Computed values

crystal	space group	system	method	remark	result
monoclinic Na2CrF4	P2_1/c	(010) face, 14.0 Å thick	SCAN+rVV10	-	electron affinity χ 1.22 eV
cubic BeZn3Se4	P-43m	tellurium incorporated on the selenium sublattice (Te_Se), on 1 of 16 sublattice sites	PBEsol	-	calculated largest eigenvalue gap in the neighborhood of the Fermi level 1.756 eV; calculated energy gap between occupied and unoccupied states 1.756 eV
orthorhombic lead monoxide	P2_12_12_1	indium incorporated on the lead sublattice (In_Pb) (site 2 of 2), on 1 of 16 sublattice sites	PBEsol	-	calculated energy gap between occupied and unoccupied states 0.256 eV
Pt3Al	P4/mbm	Bi substituting for Al, 1 in 8	r2SCAN	-	N(E) within ~0.4 eV of E_F 0.485 states/eV per atom
LaCrF6	Fm-3m	(001) surface, 4.2 Å film	HSE06	-	ionization potential (IP) 7.45 eV
hexagonal close-packed aluminum	-	substitutional tin atom (Sn_Al), on 1 of 48 sublattice sites	HSE06	-	N(E) within ~0.4 eV of E_F 0.400 states/eV per atom
monoclinic Sr2Pb4I5Br7	Pm	-	HSE06	doubtful: it includes the strain energy of another functional's geometry	SrPb2Br6–SrPb2I6 mixing energy (R-3m endmembers as reference) 7.462 meV atom⁻¹
triclinic CuHgF5	P-1	neutral mercury antisite on the copper site (Hg_Cu), 28 atoms per supercell, pure elements as reference	r2SCAN	doubtful: it includes the strain energy of another functional's geometry	energy of formation 2.22 eV
tetragonal Au2CdO4	I4_1/a	-	HSE06	-	calculated bandgap energy 3.03 eV
Au3In	Pmmn	(001) surface, 10.3 Å film	MACE-MPA-0 (machine-learned potential)	-	γ_surf 0.41 J/m2
monoclinic scandium oxyiodide	C2/m	free-standing 2D crystal, 1 ML	LDA	-	electron affinity χ 4.08 eV
YScSb2	Pmmn	(001) surface, 8.4 Å film	r²SCAN+rVV10	-	γ_surf 1.25 J/m2
orthorhombic Cu2Zn3	Fdd2	neutral carbon interstitial (C_i), cell size N_atoms = 30	PBEsol	-	N(E) within ~0.4 eV of E_F 0.223 states/eV per atom
orthorhombic ordered InSe0.5S0.5	Pmn2_1	(110) face, 7.6 Å thick	HSE06	-	calculated bandgap energy 1.45 eV
trigonal Ta2W2SSe7	P3m1	neutral missing tantalum atom (V_Ta) (site 2 of 2), cell size N_atoms = 48	LDA	-	N(E) within ~0.4 eV of E_F 0.315 states/eV per atom
tetragonal Tl2HgSnTe4	I-42m	(100) face, 16.8 Å thick	mBEEF	-	electron affinity χ 4.75 eV